First-principles data

ωB97M-V/SMD//B3LYP-D4 with no outer waters predicts that aqueous-phase [Rh(C$_2$H$_3$N$_3$)(OH)(H$_2$O)$_4$]2+ (octahedral, singlet, ligand bound by 1 ring N, protonated at ring N; ligand, in any protonation state: 1,2,4-triazole) has a Wiberg bond order from Rh to the ligand's ring N of 0.49, a Wiberg bond order from Rh to hydroxide of 0.61, a lowest Wiberg bond order from Rh to water of 0.24 and a highest Wiberg bond order from Rh to water of 0.36.
LAK on r2SCAN geometries predicts that an O atom (bonded to 3 In and 1 Ga; 3.02 Å from the defect) at an O vacancy holding one H (charge -1; as H on metal; the missing O was bonded to 2 In and 1 Ga; nearest metals Ga at 1.6 Å, In at 1.9 Å, In at 2.4 Å, In at 3.1 Å and Ga at 3.1 Å) in amorphous oxide of In and Ga in the atomic ratio 2:1 (remark: such values missed their lab check; a learned potential made the glass; metals trap two of the electrons, and in HSE06 such forms are almost never as stable as charge +1) has a quadrupole coupling C_Q of ¹⁷O of -2.85 MHz.
r2SCAN+rVV10//rev-vdW-DF2 predicts that the SiH$_3$CH$_3$* → SiH$_2$CH$_3$* + H* elementary reaction on Si-terminated CoSi$_2$ ((111) facet) with 3.4 ethylcyclopentadienyl groups per nm² preadsorbed (supercell area of 1.49 nm²) (remark: the same calculation in rev-vdW-DF2 missed its lab check on clean surfaces' barriers; the layer has a lower arrangement that the search missed; the barrier may be too high, as the path starts above the reactants' lowest state; the clean surface's cell may differ in width; it binds differently on the clean surface) has an energy of the transition state less that on the clean surface, both relative to the gas of 1.15 eV.
r2SCAN predicts that the F$_{i}$–Si$_{C}$ complex in 4H-silicon carbide (h configuration on the C sublattice, M(q = +1) = 0 μ_B, M(q = 0) = 1 μ_B, with the q = +1 state metastable) (remark: one charge is never the lowest (negative U)) has a mass-weighted displacement ΔQ between the charge states (+1/0) of 5.52 amu^½ Å and a largest displacement of an atom between the charge states (+1/0) of 0.93 Å.
rev-vdW-DF2 predicts that COOH adsorbed on Mo(110) precovered with 1.1 PhMe per nm² (supercell area of 1.75 nm²) (remark: this method missed its lab check on clean surfaces) has a formation energy (against H2O(g), CH4(g) and H2(g)) of 0.52 eV.
r2SCAN+rVV10 predicts that the band of the O-H stretch of weakly hydrogen-bonded OH bonded to two Al (the 3rd highest in wavenumber of 3 such; one mode per cell) at the reacting site after the step Ru(dmbd)(CO)3 → Ru(dmbd)(CO)2* + CO (dmbd = 2,3-dimethylbutadiene) on hydroxylated α-Al$_2$O$_3$(0001) slab bearing 15.3 bridging OH per square nanometer of surface (1.4 nm² surface cell) (remark: the product may have lower forms) has a mean length of the stretching bonds of 0.964 Å, a Cartesian force constant between the bond's two atoms (along the bond) of 46.7 eV/Å² and a hydrogen-bond length from H to the metal atom Ru of 2.580 Å.
PBEsol ΔSCF on r2SCAN+rVV10 geometries gives a surface Al atom (bonded to 3 N; 2.0 Å below the adsorbate-free surface's top heavy atom) beside intact adsorbed SiH2Cl2 on AlN (0001) face with adsorbed fluorine (F/top-layer Al atomic ratio = 0.75) (surface coverage 1.00 nm⁻²) (remark: its lab check passed, but had no case like this; the slab has an unscreened polarization field; the slab's own field lowers the top's lines by roughly 0.55 eV against the substrate's; its calibration, in a metal, may not carry over; at best metastable, as a reacted form is lower; a bond of the surface opens) a core-level Al 2p3/2 binding energy (from the vacuum level of the adsorbate-free surface, calibrated to one measured line) of 80.56 eV.
PBE0-D3(BJ)//ωB97X-D3(BJ) predicts that the reactant complex (RC) for the ligand-exchange reaction Ta(C$_2$H$_5$)F$_4$ + Zn(C$_2$H$_5$)$_2$ → Ta(C$_2$H$_5$)$_2$F$_3$ + Zn(C$_2$H$_5$)F in the gas phase (spin singlet) (remark: not checked against measurements) has an enthalpy at 298 K relative to the separated reactants of -22.8 kJ/mol.
PBEsol gives the band of the antisymmetric Ge-Si stretch of SiH bonded to two Ge and Si (mixed with the motion of the slab's own bonds; one mode per cell) at the reacting site after the step SiH2* → SiH* + H* (bridging neighbouring atoms of two dimers in one row (Ge and Ge)) on Si(001)-2×1 with the top layer replaced by Ge, clean elsewhere (2.4 nm² surface cell) (remark: the product may have lower forms) a mean length of the stretching bonds of 2.407 Å.
r2SCAN on HSE06 geometries predicts that Fe on Ge's site in diamond-cubic Ge in Fd-3m (at the measured lattice, charge -2, spin 2, about D2d symmetry, nucleus: Ge with 4 Ge at 2.43 to 2.46 Å, 4.01 Å from the atom with the most spin, mean of 4 alike) has a net spin on the atom (in its Voronoi cell) of 0.009 electrons.
r2SCAN+rVV10 predicts that a C atom (bonded to 3 H and N; 5.7 Å above the adsorbate-free surface's top heavy atom; one of 5 alike) of intact adsorbed HfCp(NMe2)3 on fluorinated m-HfO$_2$($\bar{1}$11) at a coverage of 18.3 F atoms nm⁻² (surface coverage 0.76 nm⁻²) (remark: the surface is metastable, as it has a lower form; a bond of the surface opens) has a shortest bond length C-H of 1.09 Å, a longest bond length C-H of 1.10 Å and a bond length C-N of 1.45 Å.
PBEsol on r2SCAN geometries predicts that zinc diffusing by the vacancy mechanism in niobium nitride in P$\bar{6}$m2, no. 187 (replacing nitrogen, with a nitrogen-site vacancy as its partner) (remark: not checked against measurements; activation energies built on it missed their lab check) has a migration barrier (within the (001) plane) of 2.80 eV, a upper bound on the migration barrier (in all three dimensions) of 5.34 eV and a top of the highest hop in which the guest moves (above the lowest guest-vacancy pair) of 0.96 eV.
PBE0-D3(BJ)/SMD//B3LYP-D4 with no outer waters gives the aqueous conversion of [VO(C6H4O2)(OH)2(H2O)]⁻ (distorted octahedral, singlet, ligand bound by 2 phenolic O) to [VO2(C6H5O2)(OH)]⁻ (tetrahedral, singlet, ligand bound by 1 phenolic O, protonated at phenolic O) (balanced by liquid water; ligand, in any protonation state: catecholate) (remark: not checked against measurements) a standard Gibbs energy change at 25 °C of -21.5 kJ/mol.
HSE06 predicts that an As vacancy with added H near the interface of Al$_2$O$_3$ on cation-terminated In$_{0.5}$Ga$_{0.5}$As(001) (distance into In$_{0.5}$Ga$_{0.5}$As from interface 1: 2.0 Å (upper cation-terminated (001) face of In$_{0.5}$Ga$_{0.5}$As, Al$_2$O$_3$ overlayer)) (remark: one site in one model; the passivant doesn't stay bonded at the defect; its depth differs with its charge; this method missed its lab check) has an isotropic In-115 hyperfine coupling of the atom with the most spin (charge state +1) of 1497.6 MHz.
PBEsol ΔSCF on r2SCAN+rVV10 geometries gives a Si atom (bonded to 3 H and N) of intact adsorbed trisilylamine on bare cubic TaN(100), distorted (coverage 0.65 per nm²) (remark: its lab check passed, but had no case like this; the thin slab distorts; the surface is metastable, as it has a lower form; the slab is probably too thin, so it may be 0.4 eV off; at best metastable, as a reacted form is lower; a bond of the surface opens) a core-level Si 2p3/2 binding energy (from the Fermi level, calibrated to one measured line) of 101.45 eV.
ωB97X-D3(BJ) gives the transition state of the gas-phase ligand exchange Si(CH3)4 + SiH3N(CH3)2 → Si(CH3)3(N(CH3)2) + SiH3CH3 (singlet path) a Si-C distance (breaking bond) of 2.25 Å, a Si-C Mayer bond order (breaking bond) of 0.60, a Si-N distance (breaking bond) of 1.84 Å, a Si-N Mayer bond order (breaking bond) of 0.75, a Si-N distance (forming bond) of 1.92 Å and a Si-N Mayer bond order (forming bond) of 0.64.
HSE06 on r2SCAN geometries predicts that an O atom (bonded to 1 Ga and 2 Zn; 2.09 Å from the defect) at interstitial H (charge -1; as a hydroxyl; nearest metals Ga at 2.3 Å, Zn at 2.4 Å, Zn at 2.6 Å, Zn at 2.7 Å and Zn at 3.0 Å) in amorphous oxide of Ga and Zn in the atomic ratio 1:2 (remark: such values missed their lab check; a learned potential made the glass; metals trap two of the electrons, and in HSE06 such forms are almost never as stable as charge +1; includes a lasting rearrangement of the glass) has a quadrupole coupling C_Q of ¹⁷O of -4.53 MHz.
HISS gives S on O's site next to Sn on Si's site in α-quartz SiO2 in P3221 (net spin 0 μB at charge +2 and 1 μB at charge +1, in a metastable form at charge +2) (remark: it has rearranged away from the named sites; one charge is never the lowest (negative U); this method missed its lab check) a transition level above valence band (+2/+1) of 1.04 eV and a transition level below conduction band (+2/+1) of 7.94 eV.
RPBE predicts that zirconium at the Σ7 (321)[$\bar{1}$11] symmetric tilt grain boundary in fcc copper (1 solute atom per 0.96 nm²) (remark: only its sign in r2SCAN was checked against measurements) has a Rice-Wang change in the work of separation per solute atom (negative if embrittling) (solute at its most stable site on either fracture surface) of 0.59 eV.
LAK on r2SCAN geometries gives an O atom (bonded to 2 In and 2 Zn; 2.90 Å from the defect) at an O vacancy (charge 0; the missing O was bonded to 2 In and 2 Zn; nearest metals Zn at 1.5 Å, In at 1.9 Å, In at 2.3 Å, Zn at 2.3 Å and Zn at 3.5 Å) in amorphous indium gallium zinc oxide with an atomic ratio of In:Ga:Zn = 3:1:1 (remark: such values missed their lab check; a learned potential made the glass; it may ionize in a larger cell) a quadrupole coupling C_Q of ¹⁷O of 1.36 MHz.
r2SCAN + harmonic transition-state theory predicts that interstitial fluorine diffusion in Ti$_2$AlC in P6$_3$/mmc, no. 194 (fastest diffusion direction, in the (001) plane, p(HF) = p(H$_2$) = 1 bar, assuming a dilute solution and no compound formation) (remark: not checked against measurements; one saddle of the network is mostly a move of host atoms, with an assumed prefactor) has a log10 of the permeability in atoms/(m s) (800 °C) of 15.7.
LC-ωPBE-D3(BJ)/SMD//B3LYP-D4 gives the aqueous cleavage of the Ga-O bond of Ga(OH)2(H2O)-OIn(OH)2(H2O) (a cluster model of an oxide of In, Ga, Zn or Sn, such as IGZO or ITO) by HF with H3O⁺ (route starting with metal binding of the new group, in 1 M pre-associated etchant with 3 extra explicit solvent waters) (remark: this method missed its lab check; includes the metal's uptake of water; the metal may hold too few waters; forms with a further bridge, which can be much lower, were left out) a Gibbs energy of the reactant complex relative to the separated reactants (25 °C) of -112.0 kJ/mol, a Gibbs energy of the first transition state relative to the separated reactants (Ga-F forms, 25 °C) of -82.4 kJ/mol, a Gibbs energy of the intermediate relative to the separated reactants (with the bond whole and a new group other than water on the metal, 25 °C) of -110.9 kJ/mol, a Gibbs energy of the second transition state relative to the separated reactants (Ga-O breaks, 25 °C) of -79.5 kJ/mol and a Gibbs energy of the product complex relative to the separated reactants (25 °C) of -102.3 kJ/mol.
LDA on PBEsol geometries gives Ni randomly substituted for Si in trinickel silicide in Pm$\bar{3}$m, no. 221 (defect concentration 23% on the Si sublattice, 5.8 per 100 sites overall, FM starting configuration) a density of states at the Fermi level of 1.3 states/(eV atom).
a collision-limit estimate on CCSD(T)//PBE0-D3(BJ) gives the gas-phase reaction Ag(hfac)(CNMe) → Ag(hfac) + CNMe (CNMe: methyl isocyanide, hfac: hexafluoroacetylacetonato) (remark: not checked against measurements) a log10 of an upper bound on the high-pressure rate constant in s⁻¹ (200 °C) of 1.1.
HSE06 on r2SCAN geometries gives an O atom (neighbours In at 2.08 Å (which has 4 O), In at 2.10 Å (4 O), In at 2.17 Å (5 O); 2.58 Å from the defect) at an O vacancy holding one H (charge +1; as H on metal; the missing O was bonded to 2 In and 1 Ga; nearest metals Ga at 1.7 Å, In at 2.2 Å, In at 2.3 Å, Ga at 3.0 Å and Zn at 3.1 Å) in amorphous InGaZnO4 of low density (4.75 g/cm³) (remark: such values missed their lab check; a learned potential made the glass) a quadrupole coupling C_Q of ¹⁷O of 5.96 MHz and a field-gradient asymmetry η of 0.07.
PBE0-D3(BJ) on r2SCAN+rVV10 geometries gives the reaction B-N + H2S → B-SH + H-N of one molecule with one B-N bond in sp²-bonded amorphous phase of BN (at one 1.48 Å bond selected for low transition-state and product energies, attacked B coordinated by 3 N, leaving N by 3 B, B–N–B angles of 102° and 143° to the breaking bond) (remark: the glass is a bond-switching model) a calculated gap of the cell at Γ (before the molecule comes) of 4.21 eV, a calculated gap of the cell at Γ (with the molecule beside it, before it reacts) of 4.20 eV and a calculated gap of the cell at Γ (in the product) of 4.29 eV.
ωB97M-V/C-PCM//B3LYP-D4 predicts that the aqueous cleavage of the In-O bond of In(OH)$_2$(H$_2$O)-OSn(OH)$_3$ (a cluster model of an oxide of In, Ga, Zn or Sn, such as IGZO or ITO) by HF$_2$⁻ (3 added explicit waters, c(etchant) = 1 mol/L, via initial addition of the new group to the metal) (remark: this method missed its lab check; the metal has fewer neighbors than in many solids, so may react far more easily than its film; the metal may hold too few waters; ωB97M-V's barriers on metals are below measured ones; forms with a further bridge, which can be much lower, were left out) has a Gibbs energy barrier at 25 °C (largest rise from the reactants or any minimum reached first) of 59.0 kJ/mol and a log10 of the Eyring rate per bond in s⁻¹ (25 °C, 1 mol/L of etchant) of 2.5.
PBEsol on r2SCAN geometries gives In on Ti's site in TiAlN2 in I41/amd (an ordered alloy) (remark: not checked against measurements) a solution energy (against bulk In and bulk Ti) of 5.60 eV.
PBEsol on r2SCAN geometries gives dissolved In in Mo3Si in Pm-3n (rich limits set by the pure elements or spontaneous vacancies, ignoring other compounds) (remark: not checked against measurements) an equilibrium activation energy of diffusion as an interstitial, from its most stable site (Mo-rich) of 9.87 eV and an equilibrium activation energy of diffusion as an interstitial, from its most stable site (Si-rich) of 8.39 eV.
LAK on r2SCAN geometries gives an O atom (bonded to 1 In, 1 Ga and 1 Zn; 3.92 Å from the defect) at an O vacancy (charge 0; the missing O was bonded to 2 In and 1 Ga; nearest metals Ga at 1.5 Å, In at 2.4 Å, In at 2.5 Å, Zn at 2.9 Å and Ga at 2.9 Å) in amorphous indium gallium zinc oxide with an atomic ratio of In:Ga:Zn = 2:3:1 (remark: such values missed their lab check; a learned potential made the glass) a quadrupole coupling C_Q of ¹⁷O of 4.27 MHz.
harmonic transition-state theory on r2SCAN+rVV10//rev-vdW-DF2 predicts that the reaction CH3CH2OH* → CH2CH2OH* + H* on Ru(0001) precovered with 1.9 chd per nm² (1.59 nm² cell, chd: 1,3-cyclohexadiene) (remark: the same calculation in rev-vdW-DF2 missed its lab check on clean surfaces' barriers) has a log10 of the forward rate constant in s⁻¹ (200 °C) of 5.8, a log10 of the forward rate constant in s⁻¹ (300 °C) of 6.9, a log10 of the forward rate constant in s⁻¹ (400 °C) of 7.7 and a log10 of the backward rate constant in s⁻¹ (300 °C, per site at unit coverages) of 4.3.
r2SCAN+rVV10//rev-vdW-DF2 predicts that the reaction [CH3][N]1[SiH]2[N]([CH3])[C]12[CH3]* → cyclo[C(CH3)N(CH3)SiHN(CH3)]* on Ni/Si-terminated NiSi(010) (axes b < a < c) (remark: not checked against measurements; a pose with a barely broken bond is lower) has a reaction energy (each species adsorbed separately) of -0.14 eV.